{"compound": "tetragonal Al4Au4U", "space_group": "I4/mmm", "method": "r2SCAN", "enthalpy of formation [eV atom⁻¹]": -0.45}
{"compound": "rhombohedral Os3FeGd2", "space_group": "R-3m", "method": "r2SCAN", "computed electronic band gap [eV]": 0.00}
{"compound": "B2 iron monoaluminide", "method": "PBE", "enthalpy of formation [eV atom⁻¹]": -0.32, "experimental value": "formation enthalpy = -50 kJ/mol (B2)"}
{"compound": "PbBrCl", "space_group": "Pnma", "method": "r²SCAN+rVV10", "volume [Å³/atom]": 27.1}
{"compound": "tetragonal Rh4LaAs3", "space_group": "P4/mmm", "method": "r2SCAN", "magnetic moment [μB/atom]": 0.00}
{"compound": "orthorhombic PdRb2As2", "space_group": "Cmcm", "method": "an optimally tuned hybrid (PBE-based, with a spin-orbit correction)", "offset of the lowest direct gap above the band gap, calculated with the optimally tuned hybrid [eV]": 0.16}
{"compound": "rhombohedral Mo2AcLaN6", "space_group": "R3", "method": "r²SCAN+D4", "mass density [g/cm3]": 8.01, "E_compound − E_competing phases [meV per atom]": -16}
{"compound": "rhombohedral gold oxychloride", "space_group": "R-3", "method": "PBE", "enthalpy of formation [eV atom⁻¹]": -0.21}
{"compound": "CsAu(CN)2", "space_group": "R-3m", "method": "r²SCAN+rVV10", "mass density [g/cm3]": 3.64, "E_compound − E_competing phases [meV per atom]": 194, "E_coh [eV atom⁻¹]": 5.01}
{"compound": "LuMnPO", "space_group": "P4/nmm", "method": "r2SCAN", "maximum local magnetic moment [Bohr magnetons]": 3.50, "saturation magnetization [T]": 0.00, "energy by which FM order is favored over the best competing order [meV per magnetic atom]": -426}
{"compound": "cubic aluminium niobate", "space_group": "F-43m", "method": "r2SCAN", "mass density [g/cm3]": 2.16, "E_compound − E_competing phases [meV per atom]": 115, "E_coh [eV atom⁻¹]": 6.54}
{"compound": "trigonal Mg2SCl2", "space_group": "P-3m1", "method": "evGW0", "computed electronic band gap [eV]": 6.65}
{"compound": "NbVSCl5", "space_group": "P2/m", "method": "the learned potential PET-OMATPES, at its own relaxed structure and not DFT's", "volume after relaxation with a machine learning potential [Å³/atom]": 24.14, "formation energy from a machine learning potential at its own optimized geometries [eV atom⁻¹]": -1.447, "ΔE_MLIP vs. competing phases (all phases MLIP-relaxed) [meV per atom]": 58}
{"compound": "monoclinic Be3O4BBr", "space_group": "C2", "method": "HSE06", "computed smallest direct band-gap energy Eg,dir [eV]": 6.14}
{"compound": "cubic double perovskite barium yttrium ruthenate", "method": "r2SCAN", "mass density [g/cm3]": 6.40, "E_compound − E_competing phases [meV per atom]": -71, "E_coh [eV atom⁻¹]": 5.91}
{"compound": "KCuSeF", "space_group": "P4/nmm", "method": "r2SCAN", "mass density [g/cm3]": 3.85, "E_coh [eV atom⁻¹]": 3.50, "D(EF) [per eV per atom]": 0.36}
{"compound": "Zr2Re3Fe", "space_group": "R-3m", "method": "r2SCAN", "maximum local magnetic moment [Bohr magnetons]": 2.77, "saturation magnetization [T]": 0.36, "absolute value of the spin polarization at EF [%]": 5, "energy by which FM order is favored over the best competing order [meV per magnetic atom]": 26}
{"compound": "hexagonal RhSrP", "space_group": "P6_3/mmc", "method": "r²SCAN+rVV10", "enthalpy of formation [eV atom⁻¹]": -1.03}
{"compound": "orthorhombic FeMnLiCl6", "space_group": "Pnn2", "method": "r²SCAN+U", "mass density [g/cm3]": 2.88}
{"compound": "hexagonal IrOs3Lu2", "space_group": "P6_3/mmc", "method": "r2SCAN", "shear modulus [GPa]": 74, "tensile modulus [GPa]": 200}
{"compound": "orthorhombic Ni2BaS3", "space_group": "Cmcm", "method": "r2SCAN", "volume [Å³/atom]": 20.4}
{"compound": "hexagonal NiLaTe", "space_group": "P6_3/mmc", "method": "PBE", "volume [Å³/atom]": 23.6}
{"compound": "monoclinic Fe2CuLi7O10", "space_group": "C2", "method": "r²SCAN+U", "enthalpy of formation [eV atom⁻¹]": -1.70}
{"compound": "Gd2Lu3P4", "space_group": "R-3m", "method": "r²SCAN+rVV10", "computed electronic band gap [eV]": 0.00}
{"compound": "monoclinic GdRb3F6", "space_group": "P2_1/c", "method": "PBE", "magnetic moment [μB/atom]": 0.70}
{"compound": "orthorhombic CrCa2O4", "space_group": "Pnma", "method": "r²SCAN+U", "remark": "the magnetic order is undecided", "magnetic moment [μB/atom]": 0.00}
{"compound": "monoclinic RuPS", "space_group": "P2_1/c", "method": "r2SCAN", "mass density [g/cm3]": 5.97, "E_compound − E_competing phases [meV per atom]": -80, "E_coh [eV atom⁻¹]": 4.99, "experimental value": "density = 6.04 g/cm³ (arsenopyrite type, 298 K, X-ray density)"}
{"compound": "monoclinic Bi4Y2Se9", "space_group": "C2/m", "method": "HSE06", "computed electronic band gap [eV]": 2.01}
{"compound": "monoclinic MoO3·H2O", "space_group": "Cm", "method": "r²SCAN+D4", "mass density [g/cm3]": 3.53, "E_compound − E_competing phases [meV per atom]": 23, "experimental value": "H2MoO4 (phase not stated): density = 3.112 g/cm³"}
{"compound": "cubic NiLi2Si", "space_group": "F-43m", "method": "r2SCAN", "enthalpy of formation [eV atom⁻¹]": -0.34}
{"compound": "CrSnS2Cl", "space_group": "Pnma", "method": "PBE", "volume [Å³/atom]": 22.1}
{"compound": "Lu3AuSiS7", "space_group": "P63", "method": "r²SCANh", "computed smallest direct band-gap energy Eg,dir [eV]": 2.98, "mass density [g/cm3]": 6.77, "E_compound − E_competing phases [meV per atom]": 78}